Calculated properties

| Crystal | System | Theory | Remark | NQCC C_Q for ¹⁷O [MHz] | Quadrupolar asymmetry parameter η_Q |
|---|---|---|---|---|---|
| InGaZnO4 quenched into the amorphous state at 3 K ps⁻¹ | O atom (bonded to 2 In, 1 Ga and 1 Zn at 1.86 to 2.30 Å), sample 7, generated by quenching, no defect introduced | r2SCAN | such values missed their lab check; a learned potential made the glass | -2.12 | 0.85 |